Calculated properties

Q: What does DFT-r2SCAN give for an O vacancy with added H near the interface of orthorhombic Hf0.5Zr0.5O2(100) on amorphous SiO2 (5.9 Å into the orthorhombic Hf0.5Zr0.5O2 from interface 1) (remark: one site in one model; a metastable level in HSE06; the passivant doesn't stay bonded at the defect; a nearby site is lower; a lower state of another sort isn't counted; its depth differs with its charge; the same calculation in HSE06 missed its lab check)?
A: The trap energy above the o-Hf₀.₅Zr₀.₅O₂ valence band maximum, +3/+2 transition is 2.78 eV.

Task: estimate the DFT-HSE06 result for hydrogen at an interstitial site near the junction of orthorhombic-phase Hf₀.₅Zr₀.₅O₂(100) and amorphous Al₂O₃ (o-Hf₀.₅Zr₀.₅O₂, d = 6.5 Å from interface 1, coordinated by 1 O for q = +1 and by 1 Hf + 1 Zr for q = -1) (remark: one site in one model; its depth differs with its charge; this method missed its lab check).
Answer: trap energy above the o-Hf₀.₅Zr₀.₅O₂ valence band maximum, +1/-1 transition 4.03 eV, depth of the (+1/-1) trap level below the conduction band edge of orthorhombic Hf₀.₅Zr₀.₅O₂ 1.54 eV, +1/-1 CTL referenced to the VBM of amorphous Al₂O₃ 3.83 eV and separation between the amorphous Al₂O₃ conduction-band edge and the +1/-1 trap level, E_C − E_t 1.61 eV